Relaxed structures from a DFT study of an adlayer of C2H5 on Al-terminated Ni2Al3(10-11)

They can include metastable forms and reference structures, such as a clean host or a free molecule. Learned potentials proposed many of the starting structures, and made any amorphous part.

A slab (Al60C24H60Ni30), relaxed in rev-vdW-DF2 with the first 50 atoms held:
174
Lattice="11.7163 0 0 -5.5533 10.3166 0 0 0 25" pbc="T T F"
Al 5.361 1.13 6
Al 1.908 3.193 6
Al -1.546 5.256 6
Al 6.716 7.32 6
Al 3.262 9.383 6
Al 2.685 0.572 6.107
Al 8.154 1.882 6.054
Al -0.769 2.635 6.107
Al 4.7 3.946 6.054
Al 7.493 4.698 6.107
Al 1.246 6.009 6.054
Al 4.039 6.762 6.107
Al -2.208 8.072 6.054
Al 0.585 8.825 6.107
Al 6.055 10.136 6.054
Ni 9.837 0.777 7.418
Ni 6.383 2.841 7.418
Ni 2.929 4.904 7.418
Ni -0.524 6.967 7.418
Ni -3.978 9.031 7.418
Ni 7.162 0.221 7.528
Ni 3.708 2.284 7.528
Ni 0.254 4.348 7.528
Ni -3.2 6.411 7.528
Ni 5.063 8.474 7.528
Al 2.598 0.427 8.839
Al -0.856 2.49 8.839
Al 7.407 4.553 8.839
Al 3.953 6.617 8.839
Al 0.499 8.68 8.839
Al 5.391 1.179 8.892
Al 8.184 1.932 8.946
Al 1.937 3.243 8.892
Al 4.73 3.995 8.946
Al -1.517 5.306 8.892
Al 1.276 6.059 8.946
Al 6.746 7.369 8.892
Al -2.178 8.122 8.946
Al 3.292 9.433 8.892
Al 6.085 10.185 8.946
Ni 7.074 0.074 10.257
Ni 3.62 2.138 10.257
Ni 0.166 4.201 10.257
Ni -3.287 6.264 10.257
Ni 4.975 8.328 10.257
Ni 0.945 1.582 10.366
Ni 9.207 3.645 10.366
Ni 5.753 5.708 10.366
Ni 2.299 7.771 10.366
Ni -1.155 9.835 10.366
Al 5.472 1.294 11.587
Al -1.447 5.423 11.584
Al 6.833 7.452 11.628
Al 2.613 0.508 11.749
Al 8.159 1.754 11.673
Al 4.615 3.871 11.692
Al 7.429 4.593 11.7
Al 1.229 5.909 11.721
Al -2.275 8.009 11.656
Al 0.531 8.726 11.726
Al 5.975 10.079 11.722
Al -0.824 2.538 11.774
Al 3.989 6.683 11.815
Al 3.302 9.468 11.84
Al 1.951 3.291 11.85
Ni 6.493 2.906 13.148
Ni 9.089 3.5 13.106
Ni 5.673 5.521 13.131
Ni -1.281 9.674 13.094
Ni -0.494 7.084 13.167
Ni 2.192 7.632 13.202
Ni -3.947 9.169 13.183
Ni 9.892 0.83 13.29
Ni 0.861 1.5 13.252
Ni 2.978 4.971 13.313
Al -1.486 5.249 14.134
Al 6.274 7.642 14.112
Al 5.324 1.155 14.152
Al 7.448 4.758 14.528
Al -2.339 7.895 14.517
Al 0.533 8.864 14.539
Al 2.674 0.462 14.638
Al 8.085 1.771 14.611
Al -0.922 2.635 14.625
Al 4.697 3.673 14.614
Al 3.554 9.112 14.624
Al 1.936 3.272 14.692
Al 1.153 6.045 14.703
Al 4.047 6.413 14.843
Al 6.074 10.248 14.835
H 5.628 0.59 16.211
H 6.351 2.516 16.21
H -1.074 9.61 16.25
H -2.588 5.304 16.305
H 7.778 7.231 16.287
H -0.146 7.393 16.347
C 0.008 9.797 16.332
H 8.168 0.224 16.445
H 8.455 3.717 16.41
H 0.234 3.906 16.384
C 8.159 4.779 16.42
H -0.66 5.77 16.402
H 5.977 5.869 16.38
C -2.999 7.806 16.404
H 1.925 8.693 16.444
H -3.338 8.847 16.443
C -0.523 3.134 16.536
C 5.457 3.095 16.476
C 0.258 6.38 16.522
H 2.877 7.305 16.465
C 2.977 8.405 16.541
C 2.635 0.887 16.612
C 8.385 1.295 16.552
H 9.486 1.32 16.556
H 1.68 1.431 16.632
H 3.39 1.683 16.6
C 2.378 3.929 16.646
H 3.471 3.961 16.559
H 5.856 4.117 16.565
H 2.116 4.995 16.565
C 5.044 6.393 16.616
H 0.081 2.232 16.728
H 5.352 7.449 16.684
H 5.021 9.362 16.736
C 5.959 9.919 16.819
H 6.709 9.125 16.948
C -2.346 7.468 17.734
C -1.256 3.496 17.822
C 7.613 5.123 17.808
H -2.047 6.423 17.82
C 0.448 9.511 17.767
C 2.77 0.145 17.938
H 4.909 1.571 17.945
C 7.855 1.727 17.916
C 5.008 2.657 17.867
H 9.476 3.066 17.92
H -1.363 4.581 17.93
H 7.31 6.168 17.909
H -1.45 8.062 17.904
H 7.744 2.804 18.035
C 4.541 5.953 17.991
C 0.704 6.261 17.974
H 0.395 8.451 18.004
C 3.418 8.718 17.979
H 1.466 9.816 17.969
H -1.871 9.88 18.004
C 11.419 0.401 18.122
H 6.878 1.308 18.12
C 2.033 3.479 18.067
H 6.741 4.525 18.079
H 4.612 4.875 18.123
H -3.608 9.779 18.147
H 10.488 0.972 18.189
H 4.063 3.076 18.183
H 3.494 6.217 18.171
H 1.695 6.69 18.152
H 4.411 8.339 18.226
H 3.44 9.791 18.18
H 0.522 1.111 18.282
H 2.357 2.467 18.293
H 0.97 3.495 18.285
H 0.741 5.227 18.302
H -0.175 10.04 18.505
H 5.737 2.959 18.636
H 8.372 4.933 18.585
H -3.028 7.677 18.578
H 8.514 1.38 18.733
H -0.695 3.151 18.707
H 0.002 6.756 18.664
H 2.723 8.271 18.709
H 2.803 0.85 18.788
H 2.511 4.145 18.807
H 5.132 6.412 18.802
H 5.876 10.031 18.988

A slab (Al60C24H60Ni30), relaxed in rev-vdW-DF2 with the first 50 atoms held:
174
Lattice="11.7163 0 0 -5.5533 10.3166 0 0 0 25" pbc="T T F"
Al 5.361 1.13 6
Al 1.908 3.193 6
Al -1.546 5.256 6
Al 6.716 7.32 6
Al 3.262 9.383 6
Al 2.685 0.572 6.107
Al 8.154 1.882 6.054
Al -0.769 2.635 6.107
Al 4.7 3.946 6.054
Al 7.493 4.698 6.107
Al 1.246 6.009 6.054
Al 4.039 6.762 6.107
Al -2.208 8.072 6.054
Al 0.585 8.825 6.107
Al 6.055 10.136 6.054
Ni 9.837 0.777 7.418
Ni 6.383 2.841 7.418
Ni 2.929 4.904 7.418
Ni -0.524 6.967 7.418
Ni -3.978 9.031 7.418
Ni 7.162 0.221 7.528
Ni 3.708 2.284 7.528
Ni 0.254 4.348 7.528
Ni -3.2 6.411 7.528
Ni 5.063 8.474 7.528
Al 2.598 0.427 8.839
Al -0.856 2.49 8.839
Al 7.407 4.553 8.839
Al 3.953 6.617 8.839
Al 0.499 8.68 8.839
Al 5.391 1.179 8.892
Al 8.184 1.932 8.946
Al 1.937 3.243 8.892
Al 4.73 3.995 8.946
Al -1.517 5.306 8.892
Al 1.276 6.059 8.946
Al 6.746 7.369 8.892
Al -2.178 8.122 8.946
Al 3.292 9.433 8.892
Al 6.085 10.185 8.946
Ni 7.074 0.074 10.257
Ni 3.62 2.138 10.257
Ni 0.166 4.201 10.257
Ni -3.287 6.264 10.257
Ni 4.975 8.328 10.257
Ni 0.945 1.582 10.366
Ni 9.207 3.645 10.366
Ni 5.753 5.708 10.366
Ni 2.299 7.771 10.366
Ni -1.155 9.835 10.366
Al 5.475 1.261 11.624
Al -1.452 5.418 11.596
Al 6.82 7.449 11.639
Al 0.485 8.662 11.624
Al 2.592 0.507 11.748
Al 8.158 1.757 11.683
Al 4.632 3.863 11.691
Al 7.436 4.59 11.714
Al 1.232 5.896 11.732
Al -2.305 8.001 11.659
Al 5.974 10.075 11.736
Al -0.817 2.531 11.778
Al 4.004 6.678 11.805
Al 1.961 3.287 11.853
Al 3.292 9.477 11.85
Ni 9.115 3.51 13.114
Ni 5.689 5.507 13.146
Ni -1.332 9.664 13.059
Ni 6.504 2.889 13.166
Ni -0.51 7.098 13.168
Ni 2.215 7.641 13.174
Ni -3.954 9.173 13.218
Ni 9.905 0.837 13.314
Ni 0.86 1.496 13.287
Ni 2.994 4.99 13.297
Al 6.287 7.629 14.129
Al 5.274 1.139 14.169
Al -1.461 5.255 14.158
Al 0.601 8.982 14.249
Al 8.124 1.805 14.619
Al -0.853 2.68 14.638
Al 4.717 3.657 14.618
Al 7.465 4.741 14.559
Al -2.331 7.92 14.573
Al 3.554 9.101 14.649
Al 2.659 0.494 14.684
Al 1.931 3.349 14.688
Al 1.153 6.14 14.727
Al 4.085 6.387 14.851
Al 6.06 10.224 14.888
C 6.05 0.049 15.814
H 5.63 1.043 16.095
H 7.065 0.14 16.179
H 6.44 2.782 16.283
H -2.542 5.337 16.343
H 8.559 3.728 16.436
C 8.223 4.775 16.447
H 6.003 5.981 16.437
H -0.695 6.607 16.358
H 7.803 7.238 16.356
H -0.122 8.32 16.367
H 1.774 8.581 16.425
H 8.915 0.4 16.49
C 5.454 3.201 16.527
H 2.385 5.149 16.485
H 2.917 7.357 16.489
C -2.975 7.811 16.487
H -3.315 8.855 16.517
H -1.356 9.559 16.526
C 8.538 1.431 16.565
H 3.305 1.79 16.647
H 9.471 1.992 16.577
C -0.489 2.869 16.629
H 0.528 3.257 16.583
H 3.491 3.849 16.562
C 2.419 4.056 16.631
H 0.051 5.065 16.564
C 0.282 6.14 16.564
C 2.85 8.458 16.559
C -0.29 9.373 16.64
C 2.618 0.938 16.687
H 1.621 1.405 16.668
H 5.662 4.265 16.686
C 5.034 6.45 16.661
H 5.278 7.519 16.72
H -0.333 1.789 16.756
H 5.016 9.23 16.803
C 5.941 9.812 16.885
H 6.721 9.044 16.98
H -0.013 9.462 17.703
C 7.661 5.073 17.84
H 5.078 1.531 17.908
C 7.864 1.612 17.921
C 5.003 2.623 17.874
C -1.132 3.418 17.903
H -1.129 4.513 17.938
H -2.029 6.448 17.941
C -2.376 7.48 17.854
H 7.322 6.105 17.962
C 0.73 6.54 17.968
C 3.169 8.813 18.017
C 2.769 0.302 18.078
H 7.008 0.943 18.074
H 7.513 2.632 18.078
H 3.981 2.868 18.149
H 9.554 3.111 18.064
C 1.973 3.764 18.066
H 6.809 4.439 18.091
C 4.568 6.023 18.053
H 0.667 7.618 18.128
H -1.53 8.118 18.113
C 11.389 0.235 18.226
H 4.594 4.941 18.196
H 1.761 6.249 18.183
H 3.176 9.883 18.209
H 10.436 0.764 18.328
H 1.863 2.695 18.269
H 1.02 4.225 18.312
H 3.546 6.345 18.271
H 4.14 8.434 18.346
H -3.453 9.772 18.25
H -1.77 10.284 18.306
H 0.462 0.971 18.404
H 8.425 4.893 18.613
H 8.564 1.402 18.748
H 5.637 2.992 18.699
H 0.099 6.075 18.746
H -3.125 7.633 18.651
H 2.42 8.379 18.698
H -0.569 3.063 18.783
H 2.694 4.17 18.794
H 5.211 6.466 18.835
H 2.533 1.046 18.858
H 5.888 9.825 19.058
